Simulation summary

crystal	theory	remark	pressure in the simulation cell [GPa]
Si₀.₆₄C₀.₂₉O₀.₀₇ glass (density 2.610 g/cm³)	r2SCAN+rVV10	a learned potential made the glass	-3.6
Si-N glass (46 at.% N, balance Si, density 2.782 g/cm³)	r2SCAN+rVV10	a learned potential made the glass	-2.9
amorphous C63H18Si13N6 at 2.643 g/cm³	r2SCAN+rVV10	a learned potential made the glass; the glass is under strong stress	10.2
Si₉H glass (density 2.313 g/cm³)	r2SCAN+rVV10	a learned potential made the glass	2.7
silicon-nitrogen-hydrogen glass (50 at.% Si, 17 at.% N and 33 at.% H, density 1.855 g/cm³)	r2SCAN+rVV10	a learned potential made the glass	-0.7
amorphous Si90N10 at 2.432 g/cm³	r2SCAN+rVV10	a learned potential made the glass	0.7
C-Si-N glass (39 at.% Si and 13 at.% N, balance C, density 2.506 g/cm³)	r2SCAN+rVV10	a learned potential made the glass	-5.2
Si-N glass (5 at.% N, balance Si, density 2.297 g/cm³)	r2SCAN+rVV10	a learned potential made the glass	-0.8
Si-N-C glass (30 at.% N and 25 at.% C, balance Si, density 2.381 g/cm³)	r2SCAN+rVV10	a learned potential made the glass	-9.7
amorphous C75H15Si10 at 2.399 g/cm³	r2SCAN+rVV10	a learned potential made the glass	3.2
amorphous Si54B34C12 at 2.315 g/cm³	r2SCAN+rVV10	a learned potential made the glass	-4.5
silicon-boron-nitrogen-hydrogen glass (30 at.% Si, 15 at.% B, 40 at.% N and 15 at.% H, density 2.541 g/cm³)	r2SCAN+rVV10	a learned potential made the glass	1.2